First-principles data

harmonic transition-state theory on optB88-vdW//rev-vdW-DF2 predicts that the reaction Ru(PhEt)(chd)* + O* → Ru(cyclo[CH2CHCHCHCHCH])(PhEt)* + OH* on Ru(10-15) precovered with 5.9 O per nm² (1.69 nm² cell, PhEt: ethylbenzene, chd: 1,3-cyclohexadiene) (remark: the same calculation in rev-vdW-DF2 missed its lab check on clean surfaces' barriers; a bond is so stretched that an adsorbate may be little more than its pieces; the layer rearranges into a higher form than its reference, and a lower one may exist; the barrier may be far too high, as the path may not begin at the reactant's lowest pose; the search may have missed a lower arrangement of the layer; a lower path, on which other bonds change too, may exist; only an estimate, as no saddle converged; may be too fast, as any rise to the separated fragments isn't counted) has a log10 of the forward rate constant in s⁻¹ at 200 °C, per site at unit coverages of 0.6, a log10 of the forward rate constant in s⁻¹ at 300 °C, per site at unit coverages of 3.0 and a log10 of the forward rate constant in s⁻¹ at 400 °C, per site at unit coverages of 4.6.
rev-vdW-DF2 gives atomic F on the Pd(111) surface (1.7 F atoms/nm², most stable site) a perpendicular height of fluorine measured from the outermost atoms of the clean surface of 1.53 Å, a distance from the fluorine atom to its nearest palladium neighbor of 2.25 Å and a Bader net atomic charge Q(F) of -0.60 e.